formula, space group, functional, mean electron effective mass [electron masses]
K2CmF7, C2/c, r2SCAN meta-GGA, 13.00
Rb2YGaSi4O12, C2/c, r2SCAN meta-GGA, 0.55
ordered KLiSe0.5S0.5, P4mm, r2SCAN meta-GGA, 0.35
AgPS2, C2/c, r2SCAN meta-GGA, 1.10